Within a collision-limit estimate on ωB97M(2)//PBE0-D3(BJ), the gas-phase reaction Mo(CO)5(py) → Mo(CO)4(py) + CO (py: pyridine) (remark: not checked against measurements) is found to have a log10(k∞,max/s⁻¹) at 200 °C of 2.0, a log10(k∞,max/s⁻¹) at 300 °C of 4.9 and a log10(k∞,max/s⁻¹) at 400 °C of 7.0.
the gas-phase reaction In(guan) → In + guan (guan: N,N'-diisopropyl-2-dimethylamidoguanidinato) was studied in a collision-limit estimate on r2SCAN-D4//PBE0-D3(BJ) (remark: not checked against measurements; spin-orbit coupling is treated only roughly), where its log10(k∞,max/s⁻¹) at 200 °C equals -16.8, its log10(k∞,max/s⁻¹) at 300 °C equals -10.9 and its log10(k∞,max/s⁻¹) at 400 °C equals -6.7.
Within a collision-limit estimate on ωB97M-V//PBE0-D3(BJ), the gas-phase reaction TaEtF4 → TaF4 + Et (remark: not checked against measurements) is found to have a log10(k∞,max/s⁻¹) at 200 °C of -10.5, a log10(k∞,max/s⁻¹) at 300 °C of -5.3 and a log10(k∞,max/s⁻¹) at 400 °C of -1.6.
Within a collision-limit estimate on PBE0-D3(BJ), the gas-phase reaction ZrMeCl3 → ZrCl3 + Me (remark: not checked against measurements) is found to have a log10(k∞,max/s⁻¹) at 200 °C of -14.2, a log10(k∞,max/s⁻¹) at 300 °C of -8.6 and a log10(k∞,max/s⁻¹) at 400 °C of -4.8.
Within a collision-limit estimate on r2SCAN-D4//PBE0-D3(BJ), the gas-phase reaction GeCl3I → GeCl3 + I (remark: not checked against measurements) is found to have a log10(k∞,max/s⁻¹) at 200 °C of -8.7, a log10(k∞,max/s⁻¹) at 300 °C of -4.2 and a log10(k∞,max/s⁻¹) at 400 °C of -1.1.
Within a collision-limit estimate on CCSD(T)//PBE0-D3(BJ), the gas-phase reaction Al(NMe2)(OH)2 → Al(NMe2)(OH) + OH (remark: not checked against measurements) is found to have a log10(k∞,max/s⁻¹) at 200 °C of -41.2, a log10(k∞,max/s⁻¹) at 300 °C of -30.9 and a log10(k∞,max/s⁻¹) at 400 °C of -23.6.
Within a collision-limit estimate on ωB97M-V//PBE0-D3(BJ), the gas-phase reaction Ni(C2Me2)(CO)3 → Ni(C2Me2)(CO)2 + CO (C2Me2: 2-butyne) (remark: not checked against measurements; at the collision or kT/h limit) is found to have a log10(k∞,max/s⁻¹) at 200 °C of 13.0, a log10(k∞,max/s⁻¹) at 300 °C of 13.1 and a log10(k∞,max/s⁻¹) at 400 °C of 13.1.
the gas-phase reaction [InH2I]2 → 2 InH2I was studied in a collision-limit estimate on PBE0-D3(BJ) (remark: not checked against measurements), where its log10(k∞,max/s⁻¹) at 200 °C equals 5.6, its log10(k∞,max/s⁻¹) at 300 °C equals 7.8 and its log10(k∞,max/s⁻¹) at 400 °C equals 9.3.
the gas-phase reaction W(CO)5(NCMe) → W(CO)4(NCMe) + CO (NCMe: acetonitrile) was studied in a collision-limit estimate on r2SCAN-D4//PBE0-D3(BJ) (remark: not checked against measurements), where its log10(k∞,max/s⁻¹) at 200 °C equals -1.5, its log10(k∞,max/s⁻¹) at 300 °C equals 2.2 and its log10(k∞,max/s⁻¹) at 400 °C equals 4.7.
Within a collision-limit estimate on ωB97M-V//PBE0-D3(BJ), the gas-phase reaction PbH3 → PbH2 + H (remark: not checked against measurements) is found to have a log10(k∞,max/s⁻¹) at 200 °C of 0.8, a log10(k∞,max/s⁻¹) at 300 °C of 3.5 and a log10(k∞,max/s⁻¹) at 400 °C of 5.3.
Within a collision-limit estimate on ωB97M-V//PBE0-D3(BJ), the gas-phase reaction AlMe2Cl(OH2) → AlMe2Cl + H2O (remark: not checked against measurements) is found to have a log10(k∞,max/s⁻¹) at 200 °C of 8.1, a log10(k∞,max/s⁻¹) at 300 °C of 9.6 and a log10(k∞,max/s⁻¹) at 400 °C of 10.6.
Within a collision-limit estimate on CCSD(T)//PBE0-D3(BJ), the gas-phase reaction [GaH3]2 → 2 GaH3 (remark: not checked against measurements) is found to have a log10(k∞,max/s⁻¹) at 200 °C of 4.9, a log10(k∞,max/s⁻¹) at 300 °C of 7.0 and a log10(k∞,max/s⁻¹) at 400 °C of 8.3.